We ran r2SCAN+rVV10 on a SrTiO3-based perovskite alloy with 2 Ba on the Sr sublattice and 2 Zr on the Ti sublattice per 8 formula units (disorder modeled by one SQS, zero external stress, Cc space group, a ≤ b ≤ c in pseudocubic notation) (remark: not checked against measurements; omits the quantum motion that keeps real SrTiO3 non-polar; includes local shifts around the defects) and found that its mean polar displacement of Ti along a is 0.065 Å, its mean polar displacement of Ti along b is 0.065 Å and its mean polar displacement of Ti along c is 0.137 Å.
We ran LDA on TiO2 (anatase, 16 f.u.) with 2 of the Ti sites occupied by Nd and 1 of the O sites vacant (lowest-energy configuration found, zero stress, space group Pm, axes of the ideal anatase cell with a ≤ b) (remark: not checked against measurements; the anatase cell is partly reconstructed; an anion lies between two sites, so this means little; functionals give different space groups; includes local shifts around the defects) and found that its mean polar displacement of Ti along a is 0.000 Å, its mean polar displacement of Ti along b is 0.015 Å and its mean polar displacement of Ti along c is 0.036 Å.
We ran r2SCAN+rVV10 on dysprosium- and tantalum-doped TiO2 anatase (1 Dy and 1 Ta in place of titanium in 16 formula units) (most stable of the configurations tested, unstressed, P1 space group, axes in the ideal anatase setting with a ≤ b) (remark: not checked against measurements; includes local shifts around the defects) and found that its mean polar displacement of Ti along a is 0.011 Å, its mean polar displacement of Ti along b is 0.007 Å and its mean polar displacement of Ti along c is 0.003 Å.
We ran GGA-PBEsol on a SrTiO3–CaTiO3 perovskite superlattice with (110) orientation (3 and 1 cation planes in turn, stress-free, space group Pnc2, pseudocubic axes a ≤ b) (remark: not checked against measurements; omits the quantum motion that keeps real SrTiO3 non-polar) and found that its mean polar displacement of Ti along a is 0.000 Å, its mean polar displacement of Ti along b is 0.000 Å and its mean polar displacement of Ti along c is 0.111 Å.
When a BaTiO3-based perovskite alloy with 1 Mg on the Ti sublattice and 2 La on the Ba sublattice per 8 formula units (minimum-energy configuration among those tried, full stress relaxation, space group 38, pseudocubic axes a ≤ b ≤ c) is calculated with LDA (remark: not checked against measurements; functionals disagree on whether it's polar; includes local shifts around the defects), the mean polar displacement of Ti along a is 0.000 Å, the mean polar displacement of Ti along b is 0.071 Å and the mean polar displacement of Ti along c is 0.071 Å.
We ran GGA-PBEsol on a (110) superlattice of perovskite BaTiO3 and BaZrO3 (1 and 1 cation planes in turn, stress-free, space group P4mm, pseudocubic axes a ≤ b) (remark: not checked against measurements) and found that its mean polar displacement of Ti along a is 0.000 Å, its mean polar displacement of Ti along b is 0.000 Å and its mean polar displacement of Ti along c is 0.214 Å.
We ran GGA-PBEsol on a BaTiO3-based perovskite alloy with 4 Sr on the Ba sublattice and 4 Hf on the Ti sublattice per 8 formula units (SG P1, 1 SQS cell, unstressed, pc axes a ≤ b ≤ c) (remark: not checked against measurements; includes local shifts around the defects) and found that its mean polar displacement of Ti along a is 0.060 Å, its mean polar displacement of Ti along b is 0.053 Å and its mean polar displacement of Ti along c is 0.062 Å.
When rutile TiO2 with 1 B for Ti and 1 Ta for Ti in 16 formula units (lowest arrangement found, stress-free, space group P1, the ideal rutile cell's axes a ≤ b) is calculated with LDA (remark: not checked against measurements; the rutile cell can't hold a distortion that may lower it; undoped rutile TiO2 comes out much too soft; includes local shifts around the defects), the mean polar displacement of Ti along a is 0.010 Å, the mean polar displacement of Ti along b is 0.024 Å and the mean polar displacement of Ti along c is 0.013 Å.
When rutile TiO2 with 1 Ti replaced by La and 1 by Sb in a supercell of 16 formula units (lowest-energy config. found, stress = 0, SG P1, ideal rutile axes, a ≤ b) is calculated with r2SCAN+rVV10 (remark: not checked against measurements; the rutile cell is partly reconstructed; the rutile cell can't hold a distortion that may lower it; undoped rutile TiO2 comes out much too soft; includes local shifts around the defects), the mean polar displacement of Ti along a is 0.058 Å, the mean polar displacement of Ti along b is 0.002 Å and the mean polar displacement of Ti along c is 0.030 Å.
We ran r2SCAN+rVV10 on a CaTiO3-based perovskite alloy with 1 Zn on the Ti sublattice and 2 La on the Ca sublattice per 8 formula units (minimum-energy configuration among those sampled, fully optimized, P1 symmetry, a ≤ b ≤ c in pseudocubic notation) (remark: not checked against measurements; the perovskite cell's tilts and polarity may come from its cation order; includes local shifts around the defects) and found that its mean polar displacement of Ti along a is 0.001 Å, its mean polar displacement of Ti along b is 0.006 Å and its mean polar displacement of Ti along c is 0.058 Å.
When a BaTiO3-based perovskite alloy with 1 Y on the Ba sublattice and 1 Al on the Ti sublattice per 8 formula units (single SQS, zero stress, space group Cm, pseudocubic a ≤ b ≤ c) is calculated with LDA (remark: not checked against measurements; includes local shifts around the defects), the mean polar displacement of Ti along a is 0.019 Å, the mean polar displacement of Ti along b is 0.019 Å and the mean polar displacement of Ti along c is 0.101 Å.
We ran r2SCAN+rVV10 on rutile TiO2 with 3 Ti replaced by V and 1 by Li in a supercell of 16 formula units (lowest-energy config. found, stress = 0, SG P1, ideal rutile axes, a ≤ b) (remark: not checked against measurements; functionals disagree on whether it's polar; undoped rutile TiO2 comes out much too soft; includes local shifts around the defects) and found that its mean polar displacement of Ti along a is 0.001 Å, its mean polar displacement of Ti along b is 0.005 Å and its mean polar displacement of Ti along c is 0.036 Å.
We ran GGA-PBEsol on perovskite CaTiO3 with 1 In for Ti and 1 interstitial H in 8 formula units (lowest arrangement found, stress-free, space group P1, pseudocubic axes a ≤ b ≤ c) (remark: not checked against measurements; includes local shifts around the defects) and found that its mean polar displacement of Ti along a is 0.011 Å, its mean polar displacement of Ti along b is 0.001 Å and its mean polar displacement of Ti along c is 0.102 Å.
When perovskite BaTiO3 with 1 Cd for Ba in 8 formula units (stress-free, space group Amm2, pseudocubic axes a ≤ b ≤ c) is calculated with GGA-PBEsol (remark: not checked against measurements; functionals give different space groups; includes local shifts around the defects), the mean polar displacement of Ti along a is 0.000 Å, the mean polar displacement of Ti along b is 0.136 Å and the mean polar displacement of Ti along c is 0.136 Å.
We ran LDA on a perovskite CaTiO3 supercell of 8 formula units with 1 Ti replaced by Mg and another 1 by W (minimum-energy configuration among those sampled, fully optimized, P1 symmetry, a ≤ b ≤ c in pseudocubic notation) (remark: not checked against measurements; includes local shifts around the defects) and found that its mean polar displacement of Ti along a is 0.011 Å, its mean polar displacement of Ti along b is 0.000 Å and its mean polar displacement of Ti along c is 0.021 Å.